DFT results

We ran PBE on Sn2STe (No. 123) and found that its atomic volume is 29.2 Å³/atom.